## diamond-cubic Ge (space group Fd-3m), Rh on Ge's site, charge -1
PBEsol (partly with r2SCAN force constants) + T-matrix results
remark: not checked against measurements; rough, as its electronic state depends on the k-points; the host's gap nearly or wholly closes in this functional; the force constants are rough; sensitive to a small gap between the defect's levels
frequency of resonant phonon scattering: 0.69 THz